DFT results

We ran DFT-r2SCAN on the Cl-O pair (Cl on Ni's site and O off-centre on a vacant Ni site) in NiAl (Pm-3m) (CsCl type structure, 108-site supercell, 2.65 Å apart, on lattice sites 2.86 Å apart, sharing 2 host neighbours, O beside 4 Al and 1 Ni) and found that its shortest O-Al interatomic distance is 1.97 angstrom and its distance of the oxygen atom from its nominal lattice position is 1.22 angstrom.